DFT results

## MgGa2GeN4 [#31], wavelength: 589
HSE results
refractive index at 589 nm on HSE06's bands: 2.17
birefringence at 589 nm on HSE06's bands: 0.021